With HSE06@PBE, we obtain for a (112̄0)-oriented surface of gallium aluminum nitride GaAlN₂ (P3m1) (thickness t = 4.7 Å) a calculated direct band gap of 2.850 eV.
Calculations on the tin lead telluride SnPb₃Te₄ (Pm3̄m) with SevenNet-l3i5 (machine-learned potential) yield a Debye characteristic temperature from elastic data of 173.2 K.
With r²SCAN, we obtain for the niobium tantalum silicide NbTaSi₂ (Pmm2) an average DOS within approximately ±0.4 eV of the Fermi level of 0.357 states/eV per atom.
With SevenNet-0 (machine-learned potential), we obtain for the Nb-V-Ga compound NbV₅Ga₂ (P4̄m2) a G_Hill of 55.60 GPa, an isotropic Young's modulus in the Voigt–Reuss–Hill (VRH) scheme of 150.9 GPa, a highest phonon frequency at q = 0 for the cell used in the calculation of 250.8 cm-1 and an E_mix (ref. V₃Ga and Nb₃Ga, both Pm3̄n) of 15.43 meV atom⁻¹.
Calculations on a (112̄0)-oriented surface of rhombohedral perovskite LaCuO₃ (thickness t = 5.5 Å) with GGA-PBEsol yield a workfunction of 6.18 eV.
With HSE, we obtain for the (101) surface of bct C (I4/mmm) (10.8 Å film, hydrogen-capped) an electron affinity of 0.90 eV.
Calculations on a neutral missing N atom (v_N) (site 2 of 2) in beta-Si₃N₄ (P6₃/m) (28-atom supercell) with GGA-PBEsol yield a mean radial displacement of the defect's first coordination shell (positive outward) of -0.092 Å and a maximum change in position of a host atom of 0.094 Å.
With GGA-PBEsol, we obtain for a (100)-oriented surface of TaNbAsP (Imm2) (thickness t = 5.0 Å) an average DOS within approximately ±0.2 eV of the Fermi level of 0.706 states/eV per atom.
Calculations on the (110) surface of rock-salt PbSe (Fm-3m) (13.2 Å film) with DFT-LDA yield a calculated direct band gap of 0.881 eV. When bulk PbSe (rocksalt, Fm-3m) is measured, the smallest direct gap is 0.29 eV (300 K).
With DFT-LDA, we obtain for substitutional Cu on the Pd site (Cu_Pd) in pyrite PdSe₂ (12.5% Cu substitution) an average DOS within approximately ±0.4 eV of the Fermi level of 0.555 states/eV per atom.
With GGA-PBEsol, we obtain for a neutral missing Sn atom (v_Sn) in Sn₃Ge₃N₈ (R3̄m) (28-site supercell, all Δμ = 0 relative to the elemental phases) (remark: doubtful) a defect formation enthalpy ΔHf of 6.97 eV.
With GGA-PBE, we obtain for the (11-20) surface of PtCuAl3 (P3m1) (6.4 Å film) a workfunction of 4.57 eV.